{"compound": "RaHgO2", "space_group": "R-3m", "method": "r²SCAN+rVV10", "nearest neighbours (Hg–O) [Å]": 1.96, "nearest neighbours (Ra–O) [Å]": 2.77}
{"compound": "Al1 Ga1 Mn1", "space_group": "P4_2/mmc, tetragonal", "method": "DFT-r2SCAN", "shear modulus [GPa]": 68.7, "Young's modulus [GPa]": 165, "Poisson ratio": 0.20, "density [g/cm³]": 5.15, "hydrostatic bulk modulus [GPa]": 88.6, "universal anisotropy index": 1.5}
{"compound": "P3 Rh5 Sr1", "space_group": "Cmcm, orthorhombic", "method": "DFT-r2SCAN", "volume [Å³ per atom]": 15.9}
{"compound": "Al1 Ge3 La2 Pd4", "space_group": "P-4m2, tetragonal", "method": "DFT-r2SCAN", "reflectance (450 nm) [%]": 41, "reflectance (550 nm) [%]": 50, "reflectance (633 nm) [%]": 54, "reflectance (650 nm) [%]": 54}